With DFT (PBEsol), we obtain for the (101) surface of tetragonal WSi2 [I4/mmm] (6.0 Å film) (remark: doubtful: it includes the strain energy of another functional's geometry) a surface formation energy of 2.53 J m⁻².

With DFT-LDA, we obtain for the (110) facet of zincblende gallium(III) antimonide (thickness t = 10.8 Å) a surface formation energy of 0.66 J m⁻².

With PW91, we obtain for the (11-20) facet of trigonal Ge3Si2C3 [No. 156] (thickness t = 6.6 Å) (remark: doubtful: it includes the strain energy of another functional's geometry) a surface formation energy of 0.82 J m⁻².

With CHGNet 0.3.0 (machine-learned potential), we obtain for the (110) facet of CsCl-type iron monoaluminide (thickness t = 10.3 Å) a surface formation energy of 1.26 J m⁻².

With SevenNet-l3i5 (machine-learned potential), we obtain for the (010) facet of monoclinic Cu2InAlO4 [No. 12] (thickness t = 6.2 Å) a surface formation energy of 0.69 J m⁻².

With r2SCAN meta-GGA, we obtain for the (010) facet of monoclinic Ga3AlAs4 [No. 8] (thickness t = 9.9 Å) (remark: doubtful: it includes the strain energy of another functional's geometry) a surface formation energy of 0.67 J m⁻².

With revPBE, we obtain for the (010) facet of monoclinic Ta2As3P [No. 8] (thickness t = 8.3 Å) (remark: doubtful: it includes the strain energy of another functional's geometry) a surface formation energy of 1.62 J m⁻².

Calculations on the (0001) facet of C40 tantalum digermanide (thickness t = 11.2 Å) with DFT (PBEsol) yield a surface formation energy of 2.04 J m⁻².